Formula  System  Method  Remark  Result
amorphous InGaZnO4 (cooled at 270 K/ps)  Zn atom (bonded to 4 O; 3.31 Å from the defect) at interstitial H (charge +1; as a hydroxyl; nearest metals Zn at 2.5 Å, Zn at 2.5 Å, In at 2.7 Å, Ga at 3.0 Å and Ga at 3.0 Å)  HSE06 on r2SCAN geometries  such values missed their lab check; a learned potential made the glass  quadrupole coupling C_Q of ⁶⁷Zn -17.4 MHz
amorphous mixed oxide of indium, gallium and zinc in the atomic proportions 1:1:4  Zn atom (bonded to 5 O; 3.77 Å from the defect) at interstitial H (charge -1; as a hydroxyl; nearest metals Zn at 2.5 Å, Zn at 2.5 Å, Zn at 2.5 Å, Zn at 2.6 Å and Zn at 3.1 Å)  LAK on r2SCAN geometries  such values missed their lab check; a learned potential made the glass; metals trap two of the electrons, and in HSE06 such forms are almost never as stable as charge +1  quadrupole coupling C_Q of ⁶⁷Zn 17.7 MHz
amorphous gallium-zinc oxide (1:2 Ga:Zn)  Zn atom (bonded to 4 O at 1.92 to 2.11 Å), defect-free, quenched sample 1  r²SCAN  such values missed their lab check; a learned potential made the glass  quadrupole coupling C_Q of ⁶⁷Zn 20.4 MHz; field-gradient asymmetry η 0.47